Calculated properties

Q: What does r2SCAN give for monoclinic TaCu5 [C2/m]?
A: The d_min(Cu–any atom) is 2.474 Å.